Calculations on ordered Ba0.5Ca0.5TiO3 (R3, #146) with HSE06 yield a computed smallest direct gap of 4.31 eV, a theoretical density of 5.02 g cm⁻³ and an energy above the convex hull of competing phases of 40 meV atom⁻¹.
Calculations on AlCoFe6Ti4 (P-3m1, #164) with r2SCAN yield a maximum local magnetic moment of 2.38 μB, a saturation magnetic polarisation J_s of 0.73 T and a magnitude of the spin polarisation P at the Fermi energy of 3 %.
Calculations on Ti2CaO5 (P21, #4) with HSE06 yield a magnetization M of 0.0 μB per atom.
With r2SCAN, we obtain for Cu9Ni2La3 (Immm, #71) a bulk modulus K of 92 GPa.